DFT results

substitutional C on the Si site near the interface of SiO2 on the polar faces of 4H-SiC, model 3, 5.1 Å into the amorphous SiO2 from interface 1, the Si face, (0001), of 4H-SiC against SiO2, at a site bonded to 4 O; HISS (remark: one site in one model; the same calculation in HSE06 missed its lab check); trap energy ET − EV for the 0/-1 transition, with EV of 4H-SiC 3.62 eV